Simulation summary

r²SCAN with HSE06 band edges gives Sc on Zn's site in Zn4SeS3 in P-43m (an ordered alloy, in the growth that favours it most, with chemical potentials relative to the elements of -2.56 eV for Sc and 0 eV for Zn) (remark: not checked against measurements) a defect formation energy at the valence band maximum (q = +1) of -0.79 eV, a defect formation energy at the valence band maximum (q = -1) of 4.98 eV and a formation energy (EF = Eg/2) of 0.72 eV.
r²SCAN with HSE06 band edges + a hydrogenic model with r²SCAN's band mass gives a lithium interstitial defect in YAl₃N₄ in Cm (ordered phase of the alloy, optimal growth conditions for incorporation, Li chemical potential 0 eV relative to its elemental reference) (remark: a lower state may be missing; not checked against measurements) a defect formation energy at the valence band maximum (q = 0) of 1.46 eV.
DFT-HSE06 gives platinum at the zirconium position in ordered Hf₀.₅Zr₀.₅O₂ in P-1 (ordered structure, atoms exchanged with the bulk elements) (remark: a hybrid suits this metal reservoir poorly; not checked against measurements) a defect formation energy at the valence band maximum (q = -4) of 25.74 eV.
r²SCAN with HSE06 band edges predicts that platinum at the boron position in zinc blende BP in F-43m (optimal growth conditions for doping, Pt at -0.97 eV and B at -0.26 eV on a chemical-potential scale where the pure elements are 0) (remark: not checked against measurements) has a defect formation energy at the valence band maximum (q = +2) of 3.23 eV, a defect formation energy at the valence band maximum (q = +1) of 3.39 eV, a defect formation energy at the valence band maximum (q = 0) of 4.27 eV, a defect formation energy at the valence band maximum (q = -1) of 5.96 eV, a defect formation energy at the valence band maximum (q = -2) of 8.67 eV and a formation energy (EF = Eg/2) of 4.27 eV.
DFT-HSE06 predicts that cobalt at the strontium position in cubic SrTiO₃ (each chemical potential set to the energy per atom of the pure element) (remark: not converged with the cell's size; a hybrid suits this metal reservoir poorly; not checked against measurements) has a defect formation energy at the valence band maximum (q = +3) of 3.28 eV.
r²SCAN with HSE06 band edges predicts that Si on O's site in ZnInGaO4 in R3m (on the 3a site with 1 Zn + 3 In neighbours at a mean 2.13 Å, in the growth that favours it most, with chemical potentials relative to the elements of -3.15 eV for Si and -3.07 eV for O) (remark: a lower state may be missing; an unsure finite-size correction; not checked against measurements) has a defect formation energy at the valence band maximum (q = +5) of -6.53 eV.
r²SCAN+rVV10 with HSE06 band edges gives interstitial Cu in rock-salt PbSe in Fm-3m (in the growth that favours it most, with chemical potentials relative to the elements of 0 eV for Cu) (remark: a lower state may be missing; not checked against measurements) a defect formation energy at the valence band maximum (q = +1) of 0.51 eV and a formation energy (EF = Eg/2) of 0.87 eV.
r²SCAN+rVV10 with HSE06 band edges + a hydrogenic model with r²SCAN's band mass predicts that a silicon interstitial defect in BiSbTe₃ in P2/m (ordered phase of the alloy, optimal growth conditions for incorporation, Si chemical potential -0.1 eV relative to its elemental reference) (remark: an unsure finite-size correction; a lower state may be missing; not converged with the cell's size; not checked against measurements) has a defect formation energy at the valence band maximum (q = +1) of 1.80 eV.
r²SCAN+rVV10 with HSE06 band edges predicts that B on S's site in 1T-HfS2 in P-3m1 (in the growth that favours it most, with chemical potentials relative to the elements of -0.16 eV for B and -1.23 eV for S) (remark: not converged with the cell's size; not checked against measurements) has a defect formation energy at the valence band maximum (q = +4) of 0.79 eV.
r²SCAN+rVV10 with HSE06 band edges gives lanthanum at the bismuth position in rhombohedral Bi₂Se₃ (optimal growth conditions for doping, La at -4.78 eV and Bi at 0 eV on a chemical-potential scale where the pure elements are 0) (remark: not checked against measurements) a defect formation energy at the valence band maximum (q = 0) of 0.52 eV and a formation energy (EF = Eg/2) of 0.52 eV.
r²SCAN with HSE06 band edges gives carbon at the magnesium position in ordered Mg₀.₂₅Zn₀.₇₅Se in P-43m (ordered alloy, at the chemical-potential limit that minimizes the defect formation energy, μ_C = 0 eV and μ_Mg = -2.91 eV referenced to the elements) (remark: not checked against measurements) a defect formation energy at the valence band maximum (q = +2) of 2.63 eV, a defect formation energy at the valence band maximum (q = +1) of 3.54 eV, a defect formation energy at the valence band maximum (q = 0) of 4.93 eV, a defect formation energy at the valence band maximum (q = -1) of 6.42 eV, a defect formation energy at the valence band maximum (q = -2) of 8.77 eV and a formation energy (EF = Eg/2) of 4.86 eV.
r²SCAN with HSE06 band edges predicts that ruthenium at the gallium position in luzonite Ga₀.₇₅Al₀.₂₅As in P-43m (ordered alloy, at the chemical-potential limit that minimizes the defect formation energy, μ_Ru = -0.6 eV and μ_Ga = -0.53 eV referenced to the elements) (remark: not checked against measurements) has a defect formation energy at the valence band maximum (q = +2) of 2.26 eV, a defect formation energy at the valence band maximum (q = +1) of 1.67 eV, a defect formation energy at the valence band maximum (q = 0) of 2.46 eV, a defect formation energy at the valence band maximum (q = -1) of 3.67 eV, a defect formation energy at the valence band maximum (q = -2) of 5.27 eV and a formation energy (EF = Eg/2) of 2.46 eV.
r²SCAN+rVV10 with HSE06 band edges gives bromine at the tellurium position in rhombohedral Bi₂Te₃ in R-3m (Wyckoff site 3a, coordination number 6 with Bi ligands, mean distance 3.27 Å, optimal growth conditions for this dopant, elemental-referenced chemical potentials -1.19 eV (Br) and -0.45 eV (Te)) (remark: not checked against measurements) a defect formation energy at the valence band maximum (q = +1) of -0.37 eV, a defect formation energy at the valence band maximum (q = -1) of 1.83 eV and a formation energy (EF = Eg/2) of 0.05 eV.
r²SCAN+rVV10 with HSE06 band edges + a hydrogenic model with r²SCAN's band mass gives lanthanum at the germanium position in ordered GeSe₀.₂₅S₀.₇₅ in P-1 (ordered alloy, site 2i (3 × S, avg. 2.44 Å), optimal growth for this defect, Δμ(La) = -5.67 eV, Δμ(Ge) = 0 eV vs. pure elements) (remark: not converged with the cell's size; not checked against measurements) a defect formation energy at the valence band maximum (q = 0) of 1.99 eV.
r²SCAN with HSE06 band edges gives Gd on Al's site in YAG (Y3Al5O12) in Ia-3d (on the 16a site with 6 O neighbours at a mean 1.92 Å, in the growth that favours it most, with chemical potentials relative to the elements of -7.87 eV for Gd and -6.85 eV for Al) (remark: the guest's 4f shell is frozen; not checked against measurements) a defect formation energy at the valence band maximum (q = 0) of 1.63 eV and a formation energy (EF = Eg/2) of 1.63 eV.
r²SCAN with HSE06 band edges predicts that rhenium at the lead position in macedonite (PbTiO₃) (optimal growth conditions for doping, Re at 0 eV and Pb at -0.23 eV on a chemical-potential scale where the pure elements are 0) (remark: not checked against measurements) has a defect formation energy at the valence band maximum (q = +5) of -3.25 eV, a defect formation energy at the valence band maximum (q = +4) of -3.36 eV, a defect formation energy at the valence band maximum (q = +3) of -1.94 eV, a defect formation energy at the valence band maximum (q = +2) of -0.20 eV, a defect formation energy at the valence band maximum (q = 0) of 3.63 eV and a defect formation energy at the valence band maximum (q = -1) of 5.52 eV.